First-principles data

crystal	system	method	remark	result
pristine α-Al2O3(0001)	ordered monolayer of the thiol C6H5F9S (R-SH → RS* + H*, R = 1H,1H,2H,2H-perfluorohexyl, H* on a surface anion), packing density 2.04 molecules/nm², 2 per supercell	BEEF-vdW on rev-vdW-DF2 geometries	this kind of calculation missed its lab check; such changes were mostly too negative	surface-dipole contribution to the work function change on coating (vacuum-level step, no band bending) 0.23 eV
the gas-phase dissociation Ru(CO)2(PH3)⁺ → Ru(CO)(PH3)⁺ + CO	-	ωB97M-V//ωB97X-D3(BJ)	not checked against measurements; unsure, as CCSD(T) disagrees	dissociation energy D_0 1.58 eV
wurtzite GaN	Sb atom occupying a N lattice site, net magnetization 2 μB (q = +2), 1 μB (q = +1)	HISS + one-dimensional multiphonon theory with HSE06 coupling	the spin is unsure; from an extrapolated curve; such values missed their lab check badly, and real capture can be far faster	hole capture cross-section σ_p at 300 K via direct multiphonon emission, defect charge q = +1 before capture 5.9e-17 cm²
NH2/NH-terminated amorphous Si3N4 (4.3 NH2/nm², 4.3 NH/nm²)	reaction N-H* + TiBr4 → N-TiBr3* + HBr, lateral cell area: 1.16 nm²	r²SCAN+rVV10	its edge-sharing tetrahedra may be unusually reactive; one patch of a glass that a learned potential made; the slab has a lower form	length of the new Ti-N bond in the product 1.79 Å
loss of one O atom from adsorbed O3 to the Ru(0001) surface, leaving O2* and O*, at an oxygen precoverage of 5.9 atoms per nm²	simulation cell of 1.02 nm² in the surface plane	r²SCAN+rVV10//rev-vdW-DF2	the same calculation in rev-vdW-DF2 missed its lab check on clean surfaces' barriers; no saddle, as the path falls straight to the products; a reactant or product has no intact minimum	energy of the highest point on the proposed reaction path with respect to the isolated adsorbed products 2.70 eV; peak energy of the proposed reaction pathway with respect to the gaseous reactant -3.50 eV
cyclo-CH2CH2CH2CH2CH2CH2 adsorbed on Mo(110)	-	optB88-vdW//rev-vdW-DF2	the same calculation in rev-vdW-DF2 missed its lab check	ΔE_ads (negative for stable adsorption) -0.72 eV; formation energy relative to CH4(g) and H2(g) 3.11 eV
isolated V⁰–Au⁰ atom pair	head-on impact, CM-frame energies, lowest electronic state obtained	scalar-relativistic PBE0	not checked against measurements	minimum internuclear distance at a collision energy of 1000 eV 0.644 Å; minimum internuclear distance at a collision energy of 3000 eV 0.4612 Å
reaction Al(CH3)3* → Al(CH3)2* + CH3* on Al-terminated θ-CuAl2(001) precovered with 1.6 dmap per nm²	1.83 nm² cell, dmap: 1-dimethylamino-2-propoxide	optB88-vdW//rev-vdW-DF2	the same calculation in rev-vdW-DF2 missed its lab check on clean surfaces' barriers; the layer rearranges into a higher form than its reference, and a lower one may exist	energy barrier for the surface reaction from the adsorbed initial state 0.41 eV; transition-state energy referenced to the vapor-phase reactant -0.72 eV